DFT results

C4SiTiW2 [P3m1], (11-20) facet, 6.4 Å thick / r2SCAN+SOC (remark: doubtful: the cells may differ in a second way, such as a distortion that only some of them made, so their differences needn't come from the stated change) / calculated band gap: 0.00 eV
FeRh4Si2 [R-3m], (0001) facet, 19.9 Å thick / PBEsol / average DOS within approximately ±0.2 eV of the Fermi level: 0.585 states/eV per atom / spin polarization near the Fermi level: -20.78 % / largest atomic spin magnetic moment: 3.086 Bohr magnetons
Au5Ta [P-62m], (10-10) facet, 17.1 Å thick / optB88-vdW (remark: doubtful: it includes the strain energy of another functional's geometry) / surface energy σ: 1.60 J/m²
Ga [Cmcm], (010) facet, 4.0 Å thick / LDA+SOC (remark: doubtful) / average DOS within approximately ±0.2 eV of the Fermi level: 0.676 states/eV per atom
CaLaRu2Sn2 [P4mm], Ga at the Sn position (site 2 of 2), 1 in every 8 substituted / SCAN (remark: doubtful: it includes the strain energy of another functional's geometry) / energy of substitution: 0.09 eV
Co3Ni3Pd [I4mm], (100) facet, 6.3 Å thick / r2SCAN / average DOS within approximately ±0.2 eV of the Fermi level: 0.965 states/eV per atom / spin polarization near the Fermi level: -69.61 % / largest atomic spin magnetic moment: 2.168 Bohr magnetons
Cs4CuRbSb2 [R-3m] / mBEEF / hole effective mass (harmonic mean over directions): 1.138 m_e
Ba2Ni2Rh [R-3m] / HSE06 / calculated band gap: 0.00 eV
NpFe2Si2 [I4/mmm], (100) surface, 7.8 Å film / LDA (remark: doubtful) / surface energy σ: 2.50 J/m²
AuI [Cmme], S at the I position, 1 in every 16 substituted / rVV10 / energy of substitution: 1.10 eV
CoTi5 [P63/mmc], (10-10) facet, 4.7 Å thick / r2SCAN / average nearest-neighbor distance: 2.446 Å / slab thickness between the outermost nuclei: 3.142 Å / minimum nearest-neighbour distance: 2.405 Å
PtRuScSn [I-4m2], Sb at the Sn position, 1 in every 8 substituted / PBEsol / average DOS within approximately ±0.4 eV of the Fermi level: 0.312 states/eV per atom
LaO4V [I41/a], (001) facet, 14.8 Å thick / r2SCAN+SOC / conduction band minimum below the vacuum level: 3.65 eV
RuPt [P4/nmm], (110) surface, 3.8 Å film / PBEsol / surface energy σ: 2.79 J/m²
YCu6O8 [Fm-3m], neutral O vacancy, 60-atom cell / PBEsol / average DOS within approximately ±0.4 eV of the Fermi level: 0.467 states/eV per atom
InNb2O8Sb [C2] / vdW-DF2 / m_e*: 1.01 m_e
AlMoNi2 [P4/mmm] / r2SCAN+rVV10 / average DOS within approximately ±0.2 eV of the Fermi level: 0.780 states/eV per atom / mean Fermi velocity ⟨v_F⟩: 3.955 10⁵ m/s
Ge2Si2Ti5W [Cmmm], (100) facet, 3.5 Å thick / rev-vdW-DF2 / WF: 4.07 eV
CsKNa2Te2 [P-3m1], (10-10) facet, 13.9 Å thick / r2SCAN / conduction band minimum below the vacuum level: 2.45 eV
CuNi2PdSc4 [R-3m] / r2SCAN+SOC / average DOS within approximately ±0.4 eV of the Fermi level: 0.645 states/eV per atom
Mg2Rh2Zn [P4/mbm], (101) facet, 13.2 Å thick / r2SCAN / calculated band gap: 0.00 eV
C2MnO6 [R-3], sheet, thickness 1 layer / LDA / conduction band minimum below the vacuum level: 6.51 eV
MoSi2Zr3 [Pmc21], Mn at the Mo position, 1 in every 4 substituted / PBEsol / energy of substitution: 0.96 eV
ordered MoSe0.75Te1.25 [Pm], Al at the Mo position (site 4 of 4), Al doping level: 12.5% / rev-vdW-DF2 (remark: doubtful: the moment doesn't fit the electron count, so bands are partly filled on this k-mesh) / total spin moment per cell: 0.556 Bohr magnetons / largest atomic spin magnetic moment: 0.183 Bohr magnetons